Formula & System & Functional & Remark & Result \\
\hline
vdW heterobilayer (top layer ZrSe2, bottom layer GaSe, parallel orientation, AbbA CaB stacking) & stacking listed bottom to top, anions in uppercase, layers strained to a common in-plane lattice constant & HSE06-D3(BJ) on r2SCAN+rVV10 geometries & not checked against measurements; sensitive to the layer spacing, which this method didn't relax & total-energy difference E_tot − E_tot(AbbA BcA) 19.09 meV per unit cell \\
parallel bilayer of PtS2 on GaS with its upper layer shifted 7/12 of the cell's long diagonal from AbbA AbC stacking & sites lettered from the bottom, anions in capitals, strained to a common lattice, AbbA BcA is at 1/3 & r2SCAN+rVV10 & not checked against measurements & total-energy difference E_tot − E_tot(AbbA BcA) 10.81 meV per unit cell; van der Waals gap (distance between facing atomic planes) 3.152 Å; potential step (top vacuum minus bottom vacuum) -99.2 mV \\